First-principles data

Ag2FeCuP2O8 [P-4], +1.5% uniaxial strain along [001] by r²SCAN → volume 13 Å³/atom
AgZn2GaO4 [Aem2] by GGA-PBEsol (remark: doubtful: it relaxed to a cell whose proportions differ from the given one's by over 8%) → volume 13 Å³/atom